Simulation summary

1. ZnSeSC₂O₆F₆ in #146: HSE06+D3(BJ) volume per atom 13.7 Å3/atom
2. MgIrPtZn in F-43m: LDA volume per atom 13.7 Å3/atom